{"formula": "RuZrSc", "sg": "Ima2", "xc": "DFT-r2SCAN", "principal component of the electric field gradient at the scandium site [×10²¹ V/m²]": 3.61, "scandium electric field gradient (EFG) asymmetry parameter": 1, "absolute value of eQV_zz/h at the scandium nucleus [MHz]": 19.2, "max. NQR freq. (Sc) [MHz]": 3.67, "principal component of the electric field gradient at the zirconium site [×10²¹ V/m²]": -8.47, "zirconium electric field gradient (EFG) asymmetry parameter": 0.91}
{"formula": "AuNi4Mn", "sg": "F-43m", "xc": "DFT-r2SCAN", "mean atomic volume [Å3/atom]": 12}
{"formula": "Bi2Rh2TaSc", "sg": "Pmn21", "xc": "DFT-r2SCAN", "energy separation ΔE to the next valence band [eV]": 0.14}
{"formula": "breathing pyrochlore Cr4InCuSe8", "xc": "DFT-r2SCAN", "saturation magnetization [T]": 0.46}
{"formula": "RuNi3Y4", "sg": "P4/mmm", "xc": "DFT-r2SCAN", "average partial charge on yttrium by Bader partitioning [e]": 1.50, "average partial charge on nickel by Bader partitioning [e]": -1.43, "average partial charge on ruthenium by Bader partitioning [e]": -1.70}
{"formula": "W2CdLi2O8", "sg": "P-1", "xc": "r²SCAN shifted to the HSE06 gap", "n(0)": 2.08, "high-frequency relative permittivity": 4.34, "refractive index at 589 nm": 2.14, "birefringence Δn at long wavelengths": 0.119, "Δn(589 nm)": 0.133, "Abbe value": 29}
{"formula": "AlFeNi2", "sg": "I4/mmm", "xc": "DFT-r2SCAN", "Fermi-level DOS projected onto Ni 3d orbitals (per eV per Ni atom)": 1.09, "Fermi-level DOS projected onto Fe 3d orbitals (per eV per Fe atom)": 1.29, "Fermi-level DOS projected onto Al 3p orbitals (per eV per Al atom)": 0.34}
{"formula": "AlPdLu", "sg": "P-62m", "xc": "DFT-r2SCAN", "Pd–Al nearest-neighbor distance [Å]": 2.60, "Lu–Pd nearest-neighbor distance [Å]": 2.89}
{"formula": "beta-quartz-type FePO4", "xc": "DFT-HSE06", "calculated electronic band gap [eV]": 4.2}
{"formula": "ZnPd3Ba3", "sg": "C2/m", "xc": "DFT-r2SCAN", "second-order elastic constant C46 [GPa]": 1.2}
{"formula": "Cd2MgF6", "sg": "P42/mnm", "xc": "DFT-HSE06", "calculated minimum vertical gap between the valence and conduction bands [eV]": 6.22, "calculated E_g (with SOC) [eV]": 5.90}
{"formula": "Cs2NpF8", "sg": "I4/mmm", "xc": "r²SCAN+U", "principal component of the electric field gradient at the cesium site [×10²¹ V/m²]": 3.58, "cesium electric field gradient (EFG) asymmetry parameter": 0.00, "absolute value of eQV_zz/h at the cesium nucleus [MHz]": 0.297, "max. NQR freq. (Cs) [MHz]": 0.064, "principal component of the electric field gradient at the fluorine site [×10²¹ V/m²]": 9.87, "fluorine electric field gradient (EFG) asymmetry parameter": 0.08}
{"formula": "Mo3Cu2Se4", "sg": "P-1", "xc": "DFT-r2SCAN", "second-order elastic constant C45 [GPa]": 4.8, "second-order elastic constant C46 [GPa]": 2.4, "second-order elastic constant C56 [GPa]": 5.2}
{"formula": "Cr2Mg2O7", "sg": "C2/m", "xc": "r²SCAN+U", "m_e* at 20° from [10−1] [m₀]": 1.3, "electron effective mass along b [m₀]": 2.8, "m_e* at 8° from [101] [m₀]": 11}
{"formula": "SrZnGa", "sg": "Imm2", "xc": "DFT-r2SCAN", "average partial charge on strontium by Bader partitioning [e]": 1.31, "average partial charge on zinc by Bader partitioning [e]": -0.53, "average partial charge on gallium by Bader partitioning [e]": -0.78}
{"formula": "Sn3Ir4MgY2", "sg": "P-4m2", "xc": "DFT-r2SCAN", "calculated electronic band gap [eV]": 0.0}
{"formula": "Al2Ni2Ca", "sg": "P4/nmm", "xc": "DFT-r2SCAN", "average partial charge on calcium by Bader partitioning [e]": 1.39, "average partial charge on nickel by Bader partitioning [e]": -2.03, "average partial charge on aluminum by Bader partitioning [e]": 1.34}
{"formula": "Ba2CaNpS6", "sg": "P21/c", "xc": "DFT-HSE06", "calculated minimum vertical gap between the valence and conduction bands [eV]": 1.67}
{"formula": "Sn3AgPt4Sr2", "sg": "P-4m2", "xc": "DFT-r2SCAN", "E_form [eV per atom]": -0.7}
{"formula": "RhSeF", "sg": "P3m1", "xc": "r²SCAN+rVV10", "bulk modulus K [GPa]": 59}
{"formula": "GaGeI", "sg": "Cmcm", "xc": "r²SCAN+rVV10", "calculated electronic band gap [eV]": 0.5}
{"formula": "La2CoNi3P4", "sg": "P-4m2", "xc": "DFT-r2SCAN", "remark": "metallic, and in good metals electrons carry most of the heat", "K/G": 1.64, "longitudinal speed of sound [km s⁻¹]": 5.97, "transverse acoustic velocity [km s⁻¹]": 3.46, "v_m [km s⁻¹]": 3.84, "Debye temperature [K]": 459, "minimum phonon thermal conductivity [W/(m K)]": 1.2}
{"formula": "ZrHo3Li3S8", "sg": "R-3m", "xc": "DFT-r2SCAN", "CBM effective mass [m₀]": 0.67}
{"formula": "KNpB12", "sg": "Fm-3m", "xc": "DFT-r2SCAN", "number of electrons in occupied 2p states per B atom": 2.4, "occupied B 2p band center relative to the Fermi level [eV]": -4.26}
{"formula": "AlGa5Mg2", "sg": "Pbam", "xc": "DFT-r2SCAN", "number of electrons in occupied 4s states per Ga atom": 1.3, "occupied Ga 4s band center relative to the Fermi level [eV]": -5.76, "number of electrons in occupied 4p states per Ga atom": 2.2, "occupied Ga 4p band center relative to the Fermi level [eV]": -3.89, "number of electrons in occupied 3p states per Al atom": 2.1, "occupied Al 3p band center relative to the Fermi level [eV]": -4.38}
{"formula": "Zn2CrTa2O8", "sg": "C2/c", "xc": "DFT-HSE06", "calculated electronic band gap [eV]": 2.3}
{"formula": "Ca11InP9", "sg": "Iba2", "xc": "DFT-HSE06", "calculated electronic band gap [eV]": 2.1}
{"formula": "kyawthuite (BiSbO4)", "sg": "C2/c", "xc": "DFT-r2SCAN", "calculated minimum direct band gap with spin-orbit coupling [eV]": 2.77}
{"formula": "Fe5O3F7", "sg": "C2", "xc": "DFT-HSE06", "calculated minimum vertical gap between the valence and conduction bands [eV]": 1.40}
{"formula": "Na2LiPS4", "sg": "I-42m", "xc": "r²SCAN shifted to the HSE06 gap", "lowest photon energy with direct absorption coefficient α_dir ≥ 1 μm⁻¹ [eV]": 4.33, "calculated absorption onset relative to the band gap [eV]": 0.92, "lowest photon energy with direct absorption coefficient α_dir ≥ 10 μm⁻¹ [eV]": 5.13, "direct absorption coefficient at 589 nm [per μm]": 0.00, "ideal solar conversion efficiency of a 0.5 micron thick PV cell without phonon-assisted absorption [%]": 0.1}
{"formula": "Li3V2H2P4O16", "sg": "P1", "xc": "r²SCAN+U", "E_form [eV per atom]": -2.4}
{"formula": "CdMnSnS4", "sg": "Imma", "xc": "DFT-r2SCAN", "Cd–S nearest-neighbor distance [Å]": 2.49, "Sn–S nearest-neighbor distance [Å]": 2.53, "Mn–S nearest-neighbor distance [Å]": 2.56}